DFT results

G0W0+BSE gives monoclinic ordered In0.5Al1.5O3 (Cm, No. 8) an electron–hole binding energy of the lowest direct excitonic state of 0.675 eV and an index of refraction n at a wavelength of 589 nm accounting for electron-hole attraction of 1.760. HSE06+BSE gives tetragonal Al2 B3 N5 (I-4m2, No. 119) ((100)-plane biaxial strain: +2%) an electron–hole binding energy of the lowest direct excitonic state of 0.358 eV and an index of refraction n at a wavelength of 589 nm accounting for electron-hole attraction of 2.128. HSE06+BSE gives rhombohedral BaTiO3 (R3m) (-2.4% uniaxial strain along [1-100]) an electron–hole binding energy of the lowest direct excitonic state of 0.414 eV and an index of refraction n at a wavelength of 589 nm accounting for electron-hole attraction of 2.449. Measurements on unstrained BaTiO3 (P4mm) find a refractive index of 2.365 (at 546 nm). HSE06+BSE predicts that rhombohedral H1 Rb1 S1 (R3m, No. 160) (3 GPa) has an electron–hole binding energy of the lowest direct excitonic state of 0.699 eV, an energy of the lowest optically active exciton of 3.870 eV and an index of refraction n at a wavelength of 589 nm accounting for electron-hole attraction of 1.970. HSE06+BSE predicts that rhombohedral calcium lanthanum niobium oxide (Ca2LaNbO6) (R3, No. 146) ((0001)-plane biaxial strain: +1%) (remark: doubtful) has an electron–hole binding energy of the lowest direct excitonic state of 1.145 eV, an energy of the lowest optically active exciton of 4.667 eV and an index of refraction n at a wavelength of 589 nm accounting for electron-hole attraction of 2.142. HSE06+BSE gives Ruddlesden-Popper Ba2PbO4 (I4/mmm) an electron–hole binding energy of the lowest direct excitonic state of 0.429 eV. HSE06+BSE predicts that BiGaF6 (R-3) has an electron–hole binding energy of the lowest direct excitonic state of 1.177 eV, an energy of the lowest optically active exciton of 5.478 eV and an index of refraction n at a wavelength of 589 nm accounting for electron-hole attraction of 1.761. HSE06+BSE predicts that orthorhombic F3 P1 S1 (Pmn2_1, No. 31) (0.5 GPa) has an electron–hole binding energy of the lowest direct excitonic state of 2.396 eV, an energy of the lowest optically active exciton of 3.933 eV and an index of refraction n at a wavelength of 589 nm accounting for electron-hole attraction of 1.618.